Computed values

Hf3S2Se3Te in Cm, monoclinic was studied in r2SCAN+D3(BJ), where its hole effective mass (harmonic mean over directions) equals 0.506 m_0. Within TPSS, Hf4IrAu in P4/mmm, tetragonal is found to have a density of states within about 0.2 eV of the Fermi energy of 0.499 states/eV per atom. Within DFT (r2SCAN), L12 NbRu3 in Pm-3m, cubic is found to have a density of states within about 0.2 eV of the Fermi energy of 1.032 states/eV per atom and an average Fermi velocity of 5.146 10⁵ m/s. CdHgZn2S4 in Cm, monoclinic (+1.5% strain along [010], no Poisson relaxation) was studied in DFT (r2SCAN), where its ε(0) equals 11.5. Al2BP2As in I-4m2 (-1% uniaxial strain along [100]) was studied in PET-OMat-S (machine-learned potential), where its V/N equals 18.2 Å3/atom. hafnium zirconate in P-4m2, tetragonal was studied in DFT (PBEsol) (remark: doubtful: two programs disagree under PBEsol), where its lattice thermal conductivity at room temperature, averaged over x, y and z equals 4.100 W/m-K, its lattice thermal conductivity κ⊥ (normal to c) at room temperature equals 4.466 W/m-K and its mean κ_lat of the monoisotopic crystal at room temperature equals 4.105 W/m-K. zirconium disulphide in R-3m, rhombohedral ((0001) in-plane biaxial strain of +2%, no out-of-plane cell relaxation) was studied in v2-sregTM, where its calculated E_gap equals 1.09 eV. When unstrained ZrS2 (P-3m1) is measured, the band gap is 1.82 eV. Ca2LaTaO6 in R-3 (+0.8% biaxial strain in the (0001) plane) was studied in DFT (r2SCAN), where its ε(0) equals 29.4. Experiment gives unstrained Ca(La0.5Ta0.5)O3 (alloy, perovskite, P21/c) a static permittivity of 23 (ceramic, microwave frequency). Within DFT (r2SCAN), Al3InSb4 in P-43m, cubic is found to have a mass per unit volume of 4.606 g/cm³, a mean nearest-neighbour distance of 2.700 angstrom, a lattice parameter a of 6.267 angstrom, an average distance from In to its 4 nearest neighbors of 2.803 angstrom and an average distance from Al to its 4 nearest neighbors of 2.685 angstrom. Within MACE-MPA-0 (machine-learned potential), GaInS2 in R-3m, rhombohedral (remark: without LO-TO splitting) is found to have a maximum zone-center phonon frequency (no LO-TO splitting) of 279 1/cm. Within MGGAC, copper selenophosphate in P-43m, cubic is found to have a density of states within about 0.2 eV of the Fermi energy of 0.270 states/eV per atom. niobia in C2/m, monoclinic ([100] axis strained uniaxially by +0.8%) was studied in SOGGA11 (remark: doubtful: it relaxed to a cell whose proportions differ from the given one's by over 8%), where its ε(0) equals 52.8. As measured, unstrained Nb2O5 (amorphous) has a static permittivity of 41.4 (ac value). BeCd3ZnTe5 in R3m, rhombohedral was studied in hybrid DFT (HSE06), where its calculated E_gap equals 1.78 eV. ScCuCoGa in F-43m (on the lattice of ScIrCoGa) was studied in hybrid DFT (HSE06), where its frequency of the lowest Γ-point optical mode (negative values denote imaginary frequencies) equals 163.2 1/cm. ZnAlBO4 in I-4, tetragonal ((001) in-plane biaxial strain of +1.6%, no out-of-plane cell relaxation) was studied in DFT (r2SCAN), where its frequency of the lowest Γ-point optical mode (negative values denote imaginary frequencies) equals 173.7 1/cm, its orientationally averaged electronic relative permittivity εr,∞ equals 2.982, its n∞ (orientational average) equals 1.727 and its ne − no equals -0.011. Within DFT (r2SCAN), LaAuSO2 in P21, monoclinic is found to have a calculated E_gap of 1.41 eV. Within r2SCAN+D3(BJ), AgGaSn2 in P4/mmm, tetragonal is found to have a formation energy from the elements of 0.16 eV per atom. Na3LuBr6 in R3, rhombohedral (lattice fixed to that of Na3LuCl6) was studied in DFT (PBEsol) (remark: without LO-TO splitting), where its maximum zone-center phonon frequency (no LO-TO splitting) equals 229 1/cm. Within hybrid DFT (HSE06), MgPb2SnSe4 in C2/m, monoclinic (external pressure of 2 GPa) is found to have a calculated min. direct gap of 0.857 eV. AlSiCN in P3m1, trigonal ((11-20)-plane biaxial strain: -1.5%) was studied in DFT-LDA, where its energy relative to the unstrained structure equals 7.181 meV/atom and its average in-plane stress (tensile positive) equals -7.492 GPa. Tl2HSBr in P21/m (-2% uniaxial strain along [100]) was studied in DFT (PBEsol), where its frequency of the lowest Γ-point optical mode (negative values denote imaginary frequencies) equals 25.14 1/cm, its orientationally averaged electronic relative permittivity εr,∞ equals 7.226 and its n∞ (orientational average) equals 2.688. Within DFT (PBEsol), ilmenite-type zinc metagermanate in R-3, rhombohedral is found to have a V/N of 9.9 Å3/atom. ZrNiCuAl in P-6m2, hexagonal was studied in DFT (r2SCAN), where its lattice parameter a equals 4.143 angstrom, its unit cell dimension c equals 8.004 angstrom, its mass per unit volume equals 6.713 g/cm³ and its mean nearest-neighbour distance equals 2.523 angstrom. Ca4SnP in P4/mmm was studied in PET-MAD-S 1.6 (machine-learned potential), where its formation energy from the elements equals -0.87 eV per atom. Within DFT (PBEsol), HfCu3S4 in I-42m, tetragonal (lattice fixed to that of TiCu3S4) is found to have a density of states within about 0.2 eV of the Fermi energy of 1.007 states/eV per atom. Within revTPSS, ZnCd3Te4 in R3m, rhombohedral is found to have a hole effective mass (harmonic mean over directions) of 0.187 m_0. CsRbCa2P2 in P4mm, tetragonal was studied in PET-MAD-S 1.6 (machine-learned potential), where its V/N equals 33.9 Å3/atom. Sc3In3GaN7 in R3m, rhombohedral ((0001) in-plane biaxial strain of +1%, no out-of-plane cell relaxation) was studied in DFT (r2SCAN), where its mean nearest-neighbour distance equals 2.264 angstrom, its shortest Ga nearest-neighbour distance equals 2.203 angstrom and its longest Ga–neighbour distance in the first coordination sphere equals 2.206 angstrom. RbSr2TaO5 in Immm, orthorhombic was studied in DSH, where its calculated min. direct gap equals 6.573 eV. Within DFT (PBEsol), SrCaNiGa in R3m, rhombohedral is found to have a θD from elastic constants of 153.0 K. PdGa2F6 in Fm-3m was studied in DFT (r2SCAN), where its V/N equals 15.3 Å3/atom. Within hybrid DFT (HSE06), Cd3Zn2Se2Te3 in Imm2 (remark: without LO-TO splitting) is found to have a maximum zone-center phonon frequency (no LO-TO splitting) of 198 1/cm.